Within PET-OMAD-S (machine-learned potential), orthorhombic NbRu3Ti2 [Cmmm] is found to have a bulk modulus of 218 GPa.